First-principles data

compound  system  functional  remark  result
gas-phase reaction As(OiPr)3 → As(OiPr)2 + OiPr  -  a collision-limit estimate on PBE0-D3(BJ)  not checked against measurements  upper bound on log10(k∞/s⁻¹) at 200 °C -14.5; upper bound on log10(k∞/s⁻¹) at 300 °C -8.4; upper bound on log10(k∞/s⁻¹) at 400 °C -4.1
reaction Al(EtCp)Cl* → Al(EtCp)* + Cl* on Al/Ni-terminated NiAl(110)  -  rev-vdW-DF2  this method puts whole depositions too far uphill  ΔE of reaction with adsorbates at infinite separation 0.04 eV
unsupported 6-cation-layer ZrO₂ (001) slab cleaved from the monoclinic P21/c phase  O → NH substitution, 2 per 27 Å² on each side  r2SCAN+rVV10  not checked against measurements  cation layer 1 effective coordination number (layers numbered from the surface, mean of top and bottom) 4.9; cation layer 2 effective coordination number (layers numbered from the surface, mean of top and bottom) 6.5; cation layer 3 effective coordination number (layers numbered from the surface, mean of top and bottom) 6.6
Cu(110) without adsorbates  recoil ejection of Cu from the surface, outermost Cu atom (7 Cu–Cu bonds to the surface) given a recoil energy of 4.723 eV along the outward normal, 0.72 nm² cell, 0 K, single trajectory  r2SCAN molecular dynamics  -  E_kin,⊥ of the Cu atom at 154.33 fs 0.51 eV
Pt (single atom) / free-standing pristine 1L GaS  -  rev-vdW-DF2 on r2SCAN+rVV10 geometries  the same calculation in r2SCAN+rVV10 missed its lab check  binding strength at the deepest site, measured from the isolated atom (positive if bound) 5.05 eV; transition-state energy for penetration relative to the free atom -2.64 eV
N at the (213̄1) TB in hcp Ru  lowest-energy site, one solute atom per 0.93 nm²  r2SCAN  -  d_min(N-Ru) at the N solute 1.94 Å; QTAIM charge of the N solute -1.00 e; V_Vor(N solute) 10.2 Å^3
methylated silica glass (SiCOH) with three Si atoms for every two methyl groups (simulation cell Si₂₇C₁₈O₄₅H₅₄)  reaction Si-CH3 + HCl → Si-Cl + CH4 of one molecule with one Si-CH3 bond, single typical site: bond length 1.84 Å, Si under attack with 3 O and 1 C neighbors, departing C with 3 H and 1 Si neighbors and angles to the bond of 111°, 111° and 111°  r2SCAN+rVV10  barely checked against measurements; the glass is a bond-switching model; probably about 0.2 eV too low, to judge by coupled cluster on molecules  transition state energy E_TS (referenced to the free gas and pristine glass) 1.66 eV; reaction barrier measured from the molecule's most stable state beside the bond 1.91 eV
short-circuited Ru(0001)/Hf₀.₅Zr₀.₅O₂(111)/Ru(0001) capacitor with a polar Pca2_1 film  6 cation planes thick, ordered alloy, hcp Ru strained to fit the film, abrupt single-domain model, polarization counted from cubic fluorite, with 1/4 O removed for each outermost cation at its top interface, polarized away from the top interface  TASK on r2SCAN+rVV10 geometries  not checked against measurements  change in electron barrier height at the top interface relative to the stoichiometric interface -0.16 eV